DFT results

diamond cubic Si (space group Fd-3m), Ti on Si's site | DD-RSH-CAM | distance between Ti and its nearest neighbor Si in the -1 charge state: 2.45 Å | Ti off-site displacement, q = -1: 0.22 Å